Computed values

- monoclinic Zr5NbC6 in C2/m, monoclinic: MS0 density of electronic states g(E) within roughly 0.4 eV on either side of the Fermi level 0.196 states/eV per atom
- monoclinic Si6C5Ge in Pm, monoclinic, substitutional P impurity at the C site (site 5 of 5), 10% P: rMS-RPBEl density of electronic states g(E) within roughly 0.4 eV on either side of the Fermi level 0.116 states/eV per atom
- rhombohedral RbWCl6 in R-3m, rhombohedral: PBEsol (remark: doubtful: a missing or small moment may come from starting with too little spin, or none) density of electronic states g(E) within roughly 0.4 eV on either side of the Fermi level 0.865 states/eV per atom
- monoclinic IrCo2Cu2Al5 in C2/m, monoclinic, substitutional Si impurity at the Al site (next to 3 Al, 3 Co, 3 Cu and 2 Ir), 1 in 15: PBEsol density of electronic states g(E) within roughly 0.4 eV on either side of the Fermi level 0.444 states/eV per atom
- hexagonal TiIrGe in P-62c, hexagonal, substitutional Ga impurity at the Ge site, 1 in 12: r²SCAN+SOC (remark: doubtful: the average over energy may be far from the value at the Fermi level itself, and can even change the other way) density of electronic states g(E) within roughly 0.4 eV on either side of the Fermi level 0.375 states/eV per atom
- rhombohedral Mg2AuZn3 in R-3m, rhombohedral: r²SCAN density of electronic states g(E) within roughly 0.4 eV on either side of the Fermi level 0.231 states/eV per atom
- rhombohedral Mg2Ti3AlS8 in R-3m, rhombohedral, substitutional Au impurity at the Mg site, 1 in 4: PBEsol density of electronic states g(E) within roughly 0.4 eV on either side of the Fermi level 0.517 states/eV per atom, electron spin polarization in an energy window around EF 22.39 %, net spin magnetic moment per cell 2.613 μB, largest atomic spin magnetic moment 0.348 μB
- monoclinic W3Si5C8 in Pm, monoclinic, substitutional Ge impurity at the C site (site 7 of 8), 1 in 16: r²SCAN+SOC density of electronic states g(E) within roughly 0.4 eV on either side of the Fermi level 0.298 states/eV per atom
- triclinic Li2Sc2TiRu3O12 in P1, triclinic: r²SCAN density of electronic states g(E) within roughly 0.4 eV on either side of the Fermi level 0.256 states/eV per atom, electron spin polarization in an energy window around EF -91.12 %, largest atomic spin magnetic moment 1.489 μB
- Cu2SiSe3 in Imm2: SOGGA density of electronic states g(E) within roughly 0.4 eV on either side of the Fermi level 0.143 states/eV per atom
- WP4 in C2/c: PBEsol density of electronic states g(E) within roughly 0.4 eV on either side of the Fermi level 0.149 states/eV per atom
- hexagonal PtCuZn3Sn2 in P63/mmc, hexagonal, substitutional Pb impurity at the Sn site, 1 in 12: LDA density of electronic states g(E) within roughly 0.4 eV on either side of the Fermi level 0.265 states/eV per atom
- hexagonal Zr2Co3Al in P63/mmc, hexagonal: PBEsol (remark: doubtful: the average over energy may be far from the value at the Fermi level itself, and can even change the other way) density of electronic states g(E) within roughly 0.4 eV on either side of the Fermi level 0.969 states/eV per atom
- tetragonal CuAu3In8 in P422, tetragonal: PBEsol density of electronic states g(E) within roughly 0.4 eV on either side of the Fermi level 0.346 states/eV per atom, ω_max(Γ) of the simulation cell 168.8 cm^-1, E_mix (ref. AuIn2 and CuIn2, both I4/mcm) -3.401 meV/atom
- orthorhombic NbNiSi in Imma, orthorhombic, neutral Nb vacancy, 36-atom cell: HISS density of electronic states g(E) within roughly 0.4 eV on either side of the Fermi level 0.426 states/eV per atom
- triclinic Ag2AlTeSe4 in P1, triclinic, substitutional Ge impurity at the Al site, 1 in 4: HISS density of electronic states g(E) within roughly 0.4 eV on either side of the Fermi level 0.295 states/eV per atom
- Ca3Zn2Ga9 in C2/m, Ba substituting for Ca (12-fold site), 1 in 6: HSE06 density of electronic states g(E) within roughly 0.4 eV on either side of the Fermi level 0.301 states/eV per atom
- monoclinic Ge5Si2C9 in Pm, monoclinic: OFR2 density of electronic states g(E) within roughly 0.4 eV on either side of the Fermi level 0.145 states/eV per atom
- LaPt6Ga4 in P-6m2, Si substituting for Ga (9-fold site), 1 in 12: HSE06 density of electronic states g(E) within roughly 0.4 eV on either side of the Fermi level 0.343 states/eV per atom
- orthorhombic CaSb2 in Fddd, orthorhombic, substitutional Ga impurity at the Sb site (next to 4 Ca and 8 Sb), 1 in 16: HSE06 (remark: doubtful) density of electronic states g(E) within roughly 0.4 eV on either side of the Fermi level 0.255 states/eV per atom
- CaPd2Ag4 in I4/mmm, neutral Ag-on-Pd antisite, 28-atom cell: optPBE-vdW density of electronic states g(E) within roughly 0.4 eV on either side of the Fermi level 0.332 states/eV per atom
- MgYSc2Cu4 in R-3m: optPBE-vdW density of electronic states g(E) within roughly 0.4 eV on either side of the Fermi level 0.683 states/eV per atom
- TaNb6 in I4/mmm, neutral Ta-on-Nb antisite (site 2 of 3), 35-atom cell: r²SCAN+SOC density of electronic states g(E) within roughly 0.4 eV on either side of the Fermi level 1.362 states/eV per atom
- tetragonal Ru3RhAl4 in P4/mmm, tetragonal, substitutional Cd impurity at the Al site (next to 4 Rh and 4 Ru), 1 in 16: HISS density of electronic states g(E) within roughly 0.4 eV on either side of the Fermi level 0.444 states/eV per atom